Calculated properties

CuAu-I-type AsGa$_{2}$Sb / r2SCAN+D4 (remark: doubtful: it includes the strain energy of another functional's geometry) / energy of mixing from GaSb and GaAs in the F-43m structure 34.93 meV/atom